First-principles data

- Si(NH2)(OH)2-NH2 + H2O reaction in aqueous solution (Si–N cleavage, silicon nitride cluster model), 3 additional explicit water molecules, pure water, associative mechanism: ωB97M-V/C-PCM//B3LYP-D4 (remark: this method missed its lab check; in ωB97M-V/SMD it lies below a neighboring minimum, so is no barrier from that side) Gibbs energy of the third transition state relative to the separated reactants (2 H transfers, 25 °C) 53.7 kJ/mol
- amorphous SiO2 with 4.1 OH per nm², p-toluidine adsorbed, 1.45 nm² cell: r²SCAN+rVV10 (remark: not checked against measurements; one patch of a glass that a learned potential made; the slab has a lower form) molecular adsorption energy (negative if bound) -1.15 eV
- Mg substituting for Si at the (110) twin boundary in MnP-type NiSi, 1.47 solute atoms per nm²: PBEsol (remark: not checked against measurements) segregation energy from the same sort of site in bulk NiSi (negative if bound) (most stable site) -0.38 eV
- non-crystalline InGaZnO4 formed by cooling at 270 kelvin per picosecond, O atom (bonded to 2 In and 2 Zn; 3.78 Å from the defect) at interstitial H (charge -1; as H on metal; nearest metals In at 1.8 Å, Zn at 2.0 Å, Zn at 2.5 Å, Ga at 3.2 Å and Zn at 3.2 Å): r²SCAN (remark: such values missed their lab check; a learned potential made the glass; usually not the lowest form at this charge; includes a lasting rearrangement of the glass) quadrupole coupling C_Q of ¹⁷O 4.47 MHz, field-gradient asymmetry η 0.71